BaBi2Al2O7 (R32, no. 155) was studied in M06-2X, where its computed band gap E_g equals 7.40 eV. Within DFT-HSE06, CaNi2GeSi (P4/nmm, no. 129) is found to have a computed band gap E_g of 0.00 eV. Si2CGe (Pmc2_1, no. 26) was studied in DFT-r2SCAN, where its lattice parameter a equals 3.440 Å, its lattice parameter b equals 6.092 Å, its unit-cell parameter c equals 5.723 Å, its D_calc equals 3.900 g/cm3, its mean nearest-neighbour (NN) spacing equals 2.036 Å and its minimum distance from C to its nearest neighbors equals 1.917 Å. Within DFT-HSE06, BaTl2Se2O8 (R-3m, no. 166) (+3.6% shear strain between [0001] and [11-20]) (remark: doubtful) is found to have a direction-averaged hole mass m_h (harmonic mean) of 2.419 m_0. Within TM, Mn4CoCu7Al4 (P-43m, no. 215) is found to have a magnetization M of 0.92 μ_B/atom. HfCoGe (Pnma, no. 62) (+2.4% biaxial strain in the (001) plane, other dimensions held) was studied in DFT-r2SCAN (remark: doubtful: the average over energy may be far from the value at the Fermi level itself, and can even change the other way), where its DOS near E_F (about ±0.4 eV) equals 0.668 states/eV per atom. Within MACE-MPA-0 (machine-learned potential), ScBiGa2O6 (P-3, no. 147) is found to have a shear modulus (VRH average) of 65.35 GPa, a Young's modulus E in the Hill approximation of 171.8 GPa, an elastic stiffness constant C11 of 210.9 GPa, an elastic stiffness constant C12 of 115.3 GPa, an elastic stiffness constant C13 of 122.0 GPa and an elastic stiffness constant C33 of 260.1 GPa. Within r2SCAN+D3(BJ), TaWS3Se (P3m1, no. 156) is found to have a DOS near E_F (about ±0.4 eV) of 0.332 states/eV per atom, a shear modulus (VRH average) of 35.59 GPa, a Young's modulus E in the Hill approximation of 88.64 GPa, an elastic stiffness constant C11 of 218.7 GPa, an elastic stiffness constant C12 of 61.96 GPa and an elastic stiffness constant C13 of 7.95 GPa. FeCo2Pt3 (Cm, no. 8) was studied in DFT-HSE06, where its computed band gap E_g equals 0.00 eV. Ti5Rh4Al (P4/mmm, no. 123) (on the lattice of Ti5Mo4Al) was studied in DFT-PBEsol, where its DOS near E_F (about ±0.2 eV) equals 1.356 states/eV per atom. Within DFT-HSE06, K2BaCd2Te4 (C2/m, no. 12) is found to have an E_f of -1.12 eV/atom. TiNb4 (C2/m) was studied in RPA@r2SCAN, where its E_f equals 0.02 eV/atom. Pt3ZnSb2 (Cmcm) was studied in DFT-HSE06, where its DOS near E_F (about ±0.4 eV) equals 0.321 states/eV per atom. AgYS2O8 (C2/m, no. 12) was studied in DFT-r2SCAN, where its D_calc equals 3.642 g/cm3, its mean nearest-neighbour (NN) spacing equals 1.598 Å, its lattice parameter a equals 8.640 Å, its lattice parameter b equals 5.550 Å, its unit-cell parameter c equals 7.422 Å and its angle β between the conventional lattice vectors a and c equals 94.85 °. Na2MnTeO6 (R3, no. 146) (spins ferromagnetic) was studied in DFT-r2SCAN, where its E_f equals -1.80 eV/atom. Within BEEF-vdW, Ti2CrIr2CuGa2 (Fmm2, no. 42) is found to have a DOS near E_F (about ±0.4 eV) of 0.623 states/eV per atom, a spin polarization near the Fermi level of -42.72 % and a highest spin magnetic moment among all atomic sites of 1.255 μ_B. Within TM, La2CdPtO6 (R-3, no. 148) (-1.2% uniaxial strain along [1-100]) is found to have a computed minimum direct band gap of 2.003 eV. NbMo2CrN2 (P4mm, no. 99) (+3% biaxial strain in the (001) plane, other dimensions held) was studied in DFT-r2SCAN (remark: doubtful), where its computed band gap E_g equals 0.00 eV. Ga4Al2N5P (Cm, no. 8) (at 6 GPa) was studied in DFT-PBEsol, where its mean atomic volume equals 12.0 Å3/atom. Hf2RuPdAs2 (I-42d) was studied in PET-MAD-S 1.6 (machine-learned potential), where its elastic stiffness constant C44 equals 56.37 GPa, its VRH Poisson's ratio equals 0.389, its longitudinal sound speed in the polycrystalline material equals 4.574 km s⁻¹, its transverse sound velocity v_t of the polycrystalline aggregate equals 1.947 km s⁻¹ and its θ_D from the mean sound velocity equals 246.5 K. C15 UAl2 (+0.8% uniaxial strain along [001]) was studied in PET-OMat-S (machine-learned potential), where its mean atomic volume equals 19.3 Å3/atom. Within PET-OMat-S (machine-learned potential), AcLaTl2Te3Se (C2/m, no. 12) (-0.5% biaxial strain in the (001) plane) is found to have an E_strained − E_unstrained of 0.255 meV atom⁻¹ and an avg. in-plane stress (+ = tension) of -0.222 GPa. MnRh2Al (P4/mmm) was studied in DFT (LDA), where its mean atomic volume equals 12.9 Å3/atom. Experiment gives unstrained Fe (bcc, Im-3m) a saturation moment per atom of 2.2 μB (0 K). bcc Fe (Im-3m) (+2% biaxial strain in the (110) plane) was studied in OFR2, where its magnetization M equals 2.21 μ_B/atom.